DFT results

amorphous InGaZnO₄ cooled from the melt at 270 K/ps, O atom (neighbours Zn at 1.89 Å (which has 4 O), Zn at 1.97 Å (5 O), In at 2.09 Å (6 O)), defect-free, melt-quenched sample 2, broadened by 1 eV, energy scale aligned to the experimental peak of ZnO by r2SCAN with a full core hole (remark: such values missed their lab check; a learned potential made the glass) => leading-edge position of the O K-edge XAS at σ_abs = 0.25 Mb 531.33 eV, centroid energy of the O K-edge absorption spectrum between 528 and 548 eV 538.50 eV, 1st peak energy in O K-XANES (of 3 peaks) 533.9 eV, energy of the 2nd of 3 peaks in the O K-edge XANES 538.3 eV, O K-edge XAS peak energy E_peak (3rd of 3) 544.8 eV
GeCl₄ + SiH₂Cl₂ → GeCl₃SiHCl₂ + HCl (silylation, gas phase) by transition-state theory with Eckart tunneling on PW6B95-D3(BJ)//ωB97X-D3(BJ) (remark: not checked against measurements) => log10 of the bimolecular rate constant in cm³/(molecule·s) at 100 °C (high-pressure limit) -47.3, log10 of the bimolecular rate constant in cm³/(molecule·s) at 200 °C (high-pressure limit) -40.3, log10 of the bimolecular rate constant in cm³/(molecule·s) at 300 °C (high-pressure limit) -35.7, log10 of the bimolecular rate constant in cm³/(molecule·s) at 400 °C (high-pressure limit) -32.4
gaseous GeHMeCl2⁺, doublet, cation of: dichloro(methyl)germane by ωB97X-D3(BJ) => chlorine–germanium–hydrogen angle 108 degrees
gaseous ZrCl4(NH3), name: amminetetrachlorozirconium by ωB97M-V without VV10//ωB97X-D3(BJ) => dipole moment 5.35 D
gas-phase ion-pair formation e⁻ + 4-MeOC6H4NH2 → C6H6NO⁺ (SMILES Nc1ccc([O])cc1) + CH3⁻ + e⁻, parent molecule: 4-methoxyaniline by ωB97M-V//ωB97X-D3(BJ) (remark: not checked against measurements) => thermodynamic threshold (T = 0 K) 9.41 eV
Me2S adsorbed on bare Cu(111), molecular adsorption, coverage 1.14 nm⁻² by rev-vdW-DF2 (remark: the same calculation in r2SCAN+rVV10 missed its lab check) => E_ad (negative values indicate attraction to the surface) -0.89 eV
bare TiN(100) versus amorphous SiO2 with 4.1 OH per nm², initial uptake of (1-ethyl-1,4-cyclohexadiene)(ethylbenzene)ruthenium after the inhibitor acetylacetone (enol) (100 Pa; a full layer wherever it stays), precursor at 10 Pa by transition-state theory on optB88-vdW//r2SCAN+rVV10 (no better than guessing on published processes) (remark: r2SCAN+rVV10 missed its lab check on sticking probabilities; first steps on ideal surfaces, not a film's selectivity; one patch of a glass that a learned potential made; the limits are for a further step that takes 1 s or no time; the reference surface relaxed to a lower form; the slab has a lower form; this approach missed its lab check on selectivity; uptake on SiO2 is rough; uptake on TiN(100) may be too low) => lower limit of log10(uptake rate on TiN(100) / uptake rate on SiO₂) at 250 °C -47.7, lower limit of log10(uptake rate on TiN(100) / uptake rate on SiO₂) at 350 °C -40.8, upper bound on log10(r_TiN(100)/r_SiO₂) at 250 °C -43.1, upper bound on log10(r_TiN(100)/r_SiO₂) at 350 °C -35.0
gaseous Rh(PMe3), name: (trimethylphosphine)rhodium by binary-encounter-Bethe (BEB) theory on Hartree-Fock orbitals with an ωB97M-V threshold (remark: not checked against measurements; Hartree-Fock's electronic state may differ from DFT's) => maximum total EI cross section 17.9 Å², electron energy at the peak of the ionisation cross section 71 eV